DFT results

Q: What does PET-OMAD-S (machine-learned potential) give for PbCdS2O6 (Pm, monoclinic) ((001) in-plane biaxial strain of +1.5%)?
A: The V/N is 13.7 Å³ per atom.

In experiments on AlAs (F-43m), the shear modulus is 42.4 GPa and the Young's modulus is 116 GPa.
Q: What does LDA give for rock-salt AlAs (Fm-3m)?
A: The DOS within ~0.2 eV of EF is 0.391 states/eV per atom, the average electron speed at the Fermi level is 7.551 10⁵ m/s, the GH is 36.76 GPa, the E_Hill is 97.40 GPa and the relative energy vs. the sphalerite-type polymorph is 207.7 meV atom⁻¹.